DFT results

## Nb2SSe2Te (P3m1), P3m1 order with 31% unlike pairs
SCAN results
remark: doubtful: it includes the strain energy of another functional's geometry
energy per atom referenced to the P3m1-ordered phase with 8% unlike pairs: 0.968 meV/atom

## Mo2SSe2Te (P3m1), P3m1 order with 4% unlike pairs
r2SCAN+rVV10 results
remark: doubtful: it includes the strain energy of another functional's geometry
energy per atom referenced to the P3m1-ordered phase with 8% unlike pairs: 2.239 meV/atom